Within r2SCAN, Ba2CaTi3O9 in Cmm2 is found to have a calculated density of 5.29 g/cm^3, a formation energy with respect to competing phases of 28 meV atom⁻¹ and an E_coh per atom of 6.45 eV atom⁻¹.
Within PBEsol, BiRhSe in P213 is found to have a calculated density of 10.48 g/cm^3. In the lab, it shows a density of 10.47 g/cm³ (pyrite type, 298 K, ordered, X-ray density).
KAsF6 in R-3 was studied in r²SCAN+rVV10, where its calculated density equals 3.59 g/cm^3, its formation energy with respect to competing phases equals -254 meV atom⁻¹ and its E_coh per atom equals 3.85 eV atom⁻¹.
K4AuIn12Bi10 in I-43m was studied in r²SCAN+rVV10, where its calculated density equals 6.64 g/cm^3, its formation energy with respect to competing phases equals 68 meV atom⁻¹, its E_coh per atom equals 2.55 eV atom⁻¹ and its density of states at the Fermi level equals 0.53 per eV per atom.
Within r2SCAN, PdAu in I41/amd is found to have a calculated density of 15.57 g/cm^3, a formation energy with respect to competing phases of -14 meV atom⁻¹, an E_coh per atom of 3.87 eV atom⁻¹ and a density of states at the Fermi level of 0.34 per eV per atom.
ThCuPO in P4/nmm was studied in HSE06, where its calculated density equals 9.07 g/cm^3 and its formation energy with respect to competing phases equals -55 meV atom⁻¹.
Within r²SCAN+rVV10, Bi2Sn2Se5 in C2/m is found to have a calculated density of 6.52 g/cm^3 and an E_coh per atom of 3.25 eV atom⁻¹. Measurements on Bi2Sn2Se5 (orthorhombic) find a density of 6.7046 g/cm³ (calculated from X-ray cell).
scheelite-type HfSiO4 in I41/a was studied in r2SCAN, where its calculated density equals 7.71 g/cm^3, its formation energy with respect to competing phases equals 71 meV atom⁻¹ and its E_coh per atom equals 7.11 eV atom⁻¹. As measured, it has a density of 7.76 g/cm³ (scheelite type).
Within r²SCAN+D3, BaGa2H2 in P-3m1 is found to have a calculated density of 5.40 g/cm^3, a formation energy with respect to competing phases of -94 meV atom⁻¹ and a density of states at the Fermi level of 0.04 per eV per atom.
Within r²SCAN+rVV10, HCN in Imm2 is found to have a calculated density of 1.20 g/cm^3, a formation energy with respect to competing phases of 508 meV atom⁻¹ and an E_coh per atom of 4.63 eV atom⁻¹.
Within r2SCAN, BaCeO3 in Imma is found to have a calculated density of 6.30 g/cm^3, a formation energy with respect to competing phases of -38 meV atom⁻¹ and an E_coh per atom of 6.33 eV atom⁻¹. Experimentally, BaCeO3 (tetragonal perovskite) has a density of 6.363 g/cm³ (theoretical density).
Within r²SCAN+rVV10, InGaPS in P-3m1 is found to have a calculated density of 4.39 g/cm^3, a formation energy with respect to competing phases of 63 meV atom⁻¹ and an E_coh per atom of 3.62 eV atom⁻¹.
Within r²SCAN+rVV10, Al4CrO5(OH)5 in P21/m is found to have a calculated density of 3.40 g/cm^3, a formation energy with respect to competing phases of 31 meV atom⁻¹ and an E_coh per atom of 5.35 eV atom⁻¹.
CuCrF4 in Cmmm was studied in r²SCAN+U, where its calculated density equals 4.41 g/cm^3.
Hf2CSb2 in P-3m1 was studied in r²SCAN+rVV10, where its calculated density equals 9.79 g/cm^3, its formation energy with respect to competing phases equals 59 meV atom⁻¹, its E_coh per atom equals 6.02 eV atom⁻¹ and its density of states at the Fermi level equals 0.26 per eV per atom.
Within r2SCAN, LuZnSn in P63/mmc is found to have a calculated density of 9.05 g/cm^3, a formation energy with respect to competing phases of -42 meV atom⁻¹, an E_coh per atom of 3.57 eV atom⁻¹ and a density of states at the Fermi level of 0.15 per eV per atom.